Computed values

HoB2 in P6/mmm (+2% biaxial strain in the (0001) plane, other dimensions held) was studied in PBE+U (remark: doubtful), where its electronic density of states near the Fermi level (within about 0.2 eV) equals 0.313 states/eV per atom and its spin polarization near the Fermi level equals -0.82 %. monoclinic palladium nickel zinc antimonide PdNi2ZnSb4 in P2/m (+3% biaxial strain in the (100) plane) was studied in DFT-PBE, where its electronic density of states near the Fermi level (within about 0.2 eV) equals 0.442 states/eV per atom, its energy relative to the unstrained structure equals 17.15 meV atom⁻¹ and its average in-plane stress (tensile positive) equals 4.501 GPa. AlB3N2As2 in Pmm2 was studied in rVV10, where its electronic density of states near the Fermi level (within about 0.2 eV) equals 0.233 states/eV per atom. Within DFT-PBEsol, IrPdNi2Si4 in Pm is found to have an electronic density of states near the Fermi level (within about 0.2 eV) of 0.283 states/eV per atom. Within WC, WPt in Pmma is found to have an electronic density of states near the Fermi level (within about 0.2 eV) of 0.656 states/eV per atom and a mean carrier speed at the Fermi energy of 3.964 10⁵ m/s. Within AM05, rhombohedral ZrNbCSi in R3m is found to have an electronic density of states near the Fermi level (within about 0.2 eV) of 0.663 states/eV per atom and a mean carrier speed at the Fermi energy of 3.649 10⁵ m/s. PtSTe in P3m1 was studied in PBE+D3(BJ), where its electronic density of states near the Fermi level (within about 0.2 eV) equals 0.264 states/eV per atom and its mean carrier speed at the Fermi energy equals 4.874 10⁵ m/s. orthorhombic SbNbSe4 in Cmmm (on the lattice of SbNbS4) was studied in DFT-PBE, where its electronic density of states near the Fermi level (within about 0.2 eV) equals 0.474 states/eV per atom.